DFT results

diamond cubic Si (space group Fd-3m), tin on a lattice site complexed with tellurium on a lattice site, charge +1, spin 1/2, about C3v symmetry
functional: hybrid DFT (HSE06)
remark: probably depends on the cell's size
integrated spin density summed over all Si sites: 0.94 electrons
integrated spin density summed over all Sn sites: 0.04 electrons
integrated spin density summed over all Te sites: 0.02 electrons